Calculated properties

When MoS2 (P63/mmc) is measured, the electron mass is 0.85 m_e (approximate, electron-doped surface layer, density of order 1e13 cm-2, ARPES). At the TASK level, 3R-MoS2 (R3m) (+6.75% shear strain between [11-20] and [0001]) (remark: doubtful) shows an electron effective mass of 0.62 m_e. At the PBEsol level, BaSrMg2Si2 (P4mm) (-3.6% uniaxial strain along [100], other dimensions held) shows a density of states within about 0.2 eV of the Fermi level of 0.102 states/eV per atom, an energy relative to the unstrained cell of 9.931 meV/atom and a uniaxial stress, positive in tension of -3.421 GPa. At the PBEsol level, C5CrSi2Ti2 (P3m1) shows a magnetic moment of 0.2 μB/atom. According to HSE06, Co5CuPt (I4mm) (remark: doubtful: the cell isn't fully relaxed) has a magnetic moment of 1.5 μB/atom.